| Crystal | Case | Functional | Remark | dTS(Ru-C), breaking bond [Å] | Magnitude of the imaginary vibrational wavenumber at the saddle point, slab kept rigid [cm-1] | Transition-state net Bader charge of the adsorbate [e] | E_ZPE(TS) − E_ZPE(IS) [eV] |
|---|---|---|---|---|---|---|---|
| reaction Ru(dmbd)(CO)2* → Ru(dmbd)(CO)* + CO* on Ru(10-15) | dmbd: 2,3-dimethylbutadiene | rev-vdW-DF2 | the barrier may be far too high, as the path may not begin at the reactant's lowest pose; the path may not begin at the reactant's pose | 2.39 | 213 | -0.87 | 0.02 |